We ran optB86b-vdW on a parallel bilayer of InSe in AbbA BccB stacking (at +2% biaxial strain, sites lettered from the bottom, anions in capitals) (remark: not checked against measurements) and found that its vacuum-aligned VBM (upper-side vacuum) is -5.734 eV and its E_C − E_vac,top is -5.008 eV.
We ran B3LYP-D4/C-PCM on the first transition state of the Si-N bond-breaking wet-etch reaction of Si(NH2)2F-NHSiH3 (SiN_x cluster model) with aqueous HF2⁻ (4 further explicit waters, etchant at 1 mol/L, associative path; at this point: Si-F forms and H transfer) and found that its Si-N bond distance (bond to the leaving group) is 1.715 Å, its abs(ν_imag) is 68 cm⁻¹, its Si-F distance (forming bond) is 2.469 Å and its entering group–reaction centre–leaving group angle is 79 degrees.
We ran DFT (PBEsol) on the band of the Si-H stretch of SiH3 bonded to O (2 modes per cell) at the reacting site after the step Hf-O-H* + SiH3(NiPr2) → Hf-O-SiH3* + HNiPr2 (earlier: HfCl4 binds at O-H and loses Cl as HCl, then H2O replaces the grafted group's Cl with OH, releasing HCl (three times)) on α-cristobalite SiO2(101) with 4.9 single silanols per nm² (1.6 nm² cell) (remark: the product may have lower forms) and found that its mean length of the bonds involved in the stretch is 1.497 Å.
When AlCl3 adsorbed on bare Ni(111) (coverage 1.20 per nm², intact) is calculated with r2SCAN+rVV10 (remark: at best metastable, as a reacted form is lower in r2SCAN+rVV10), the substrate deformation energy E_def,sub is 0.11 eV, the adsorbate distortion energy is 1.45 eV, the interaction energy between the distorted adsorbate and distorted surface is -3.78 eV, the non-local dispersion part of the adsorption energy is -0.50 eV, the ΔZPE_ads is 0.00 eV and the highest harmonic vibrational frequency of the adsorbate is 528 cm⁻¹.
We ran optB88-vdW//r2SCAN+rVV10 on the reaction Ru(tmm)(CO)3 → Ru(tmm)(CO)2* + CO (Ru(tmm)(CO)3 = tricarbonyl(trimethylenemethane)ruthenium) at a full inhibitor layer of acetylacetone (enol) (bound by Hacac + OH* → C5H7O2* + H2O; 2.8 per nm²) on Cu2O(100) with 5.6 bridging OH/nm² (model of native copper oxide) (cell footprint 1.43 nm²) (remark: not checked against measurements) and found that its reaction energy from the separated reactants to the adsorbed products is 2.32 eV and its overall energy change of reaction from isolated reactants to isolated products is 2.34 eV.
We ran rev-vdW-DF2//r2SCAN+rVV10 on the etch step *Al + *OH + HF(g) → *Al-F + H2O(g) (HF turning OH into H2O; once the site has reacted with 1 HF) on bare α-Al2O3(0001) (1.37 nm² cell) (remark: not checked against measurements; a surface atom is also pulled from its site) and found that its ΔE_r from isolated reactants to desorbed products is 1.52 eV and its energy of reaction from the isolated reactants to the adsorbed products, without desorption is 0.29 eV.
When a free-standing (011) film of 8 cation layers cut from non-polar orthorhombic (Pbcn) ZrO2 (indexed on a 5.0 × 5.6 × 5.2 Å cell, with 2 H2O taken up on each face per 38 Å² cell) is calculated with r2SCAN+rVV10 (remark: not checked against measurements; the Pbcn crystal isn't quite a minimum; it may have no barrier to the lower form; only metastable), the E − E_ref (ref.: bulk monoclinic P21/c with isolated H2O at 0 K) is 265.5 meV per cation and the energy relative to the most stable structure found for this film is 123 meV per cation.
We ran DFT (PBEsol) on a coherent epitaxial Nb film on Os(0001) (remark: the same calculation in r2SCAN+rVV10 missed its lab check on wetting) and found that its incremental formation energy per atom of layer 1 vs. unstrained bulk metal (negative values indicate wetting) is -0.12 eV, its per-atom energy of added monolayer 2 with the unstrained bulk metal as zero is 0.23 eV, its per-atom energy of added monolayer 3 with the unstrained bulk metal as zero is 0.33 eV, its first-monolayer wetting energy per unit area relative to the bulk metal (negative = wetting) is -0.29 J/m2 and its E_buried − E_overlayer per film atom, for the first monolayer under the top substrate layer is 0.22 eV.
We ran B2GP-PLYP-D3(BJ)//ωB97X-D3(BJ) on the gas-phase dissociative electron attachment e⁻ + TiCl(NH2)2 → TiCl(NH2) + NH2⁻ (remark: not checked against measurements) and found that its thermodynamic energy threshold E_thr at 0 K is 3.38 eV.
When gaseous Sn(NEtMe)⁻ (triplet, anion of: (ethylmethylamido)tin) is calculated with ωB97M-V//ωB97X-D3(BJ) (remark: the singlet is spin-contaminated, so the true gap is probably about twice this), the electronic energy difference (singlet minus triplet) is 0.12 eV.
When CH3CC_ads → CH2CC_ads + H_ads on silicon-terminated tetragonal MoSi2(112) is calculated with rev-vdW-DF2 (remark: this method missed its lab check; the surface itself rearranges), the E_a from the adsorbed reactant is 1.74 eV.
We ran r2SCAN+rVV10 on a C atom (bonded to F and 2 C, and to Ga of the surface) of intact adsorbed hexafluorobutadiene on bare, unpassivated amorphous InGaZnO4 (surface concentration Γ = 0.86 nm⁻²) (remark: one small patch, and a learned potential made the glass; a bond of the surface opens) and found that its r(C-F) is 1.39 Å, its shortest C-C bond distance is 1.51 Å, its longest C–C bond length is 1.54 Å, its adsorbate–surface C–Ga bond length is 2.01 Å and its vertical offset Δz from the highest non-H atom of the pre-adsorption surface is -0.5 Å.
We ran DFT (r2SCAN) on Cl on Si's site in RhSi [P213] (remark: not checked against measurements) and found that its E_f − E_f,min for Cl sites, Rh-rich limit bounded by zero native defect formation energy is 0.00 eV, its E_f − E_f,min for Cl sites, Si-rich limit bounded by zero native defect formation energy is 0.80 eV and its defect formation energy relative to the lowest-energy Cl site, with chemical potentials halfway between their extremes is 0.00 eV.
When a tetragonal PbTiO3(001) thin film (space group P4mm) with platinum (001) top and bottom electrodes shorted together (21 cation planes thick, ending in PbO, fcc Pt strained to fit the film, abrupt single-domain model) is calculated with LDA on r2SCAN+rVV10 geometries (remark: the same calculation in HSE06 missed its lab check), the electron Schottky barrier height with polarization pointing away from the interface is 1.00 eV, the n-type Schottky barrier with polarisation pointing towards the interface is 0.67 eV, the hole injection barrier at the electrode from which the polarization points away is 0.63 eV and the hole barrier height for polarization directed toward the interface is 0.96 eV.
We ran ωB97M-V//ωB97X-D3(BJ) on gaseous LaBr2 (name: lanthanum dibromide) and found that its La 6s weight in the hole orbital created by vertical ionization is 52 %, its La 5d weight in the hole orbital created by vertical ionization is 39 %, its ionized-orbital character not attributable to occupied free-atom shells (vertical ionization) is 8 % and its RMS radius of the orbital vacated by vertical ionization is 2.2 Å.
When one NO molecule in phosphosilicate glass with one P to eight Si (modelled as Si32P4O74) is calculated with r2SCAN+rVV10 (remark: not checked against measurements; the glass is a bond-switching model; the search can miss sites where the gas takes an electron or reacts), the incorporation energy at the lowest-energy site (relative to the isolated gas species, negative if bound, median of 5 supercells) is -0.35 eV and the solution energy E_sol including ZPE at the lowest-energy site (vs. the free gas, negative = bound, median of 5 cells) is -0.32 eV.